First-principles data

DFT-r2SCAN run on Si₂C₃ (space group Cm), neutral Si vacancy defect (VSi) (site 4 of 4), 50-atom cell, Si-rich finished: energy of formation = 5.0 eV
optB86b-vdW run on CoAl₆Si₂ (space group P-62m), substitutional Ge impurity at the Si site (GeSi), 16.7% Ge finished: average DOS within approximately ±0.4 eV of the Fermi level = 0.256 states/eV per atom
DFT-HSE06 run on TiIrO4, (110) film, about 9 Å thick ({100} on the underlying tetragonal axes) (remark: doubtful) finished: conduction band minimum below the vacuum level = 7.0 eV
SevenNet-l3i5 (machine-learned potential) run on Zr₂PdGe₂ (space group P4/mbm) (remark: without LO-TO splitting) finished: highest Γ-point phonon frequency = 264 cm^-1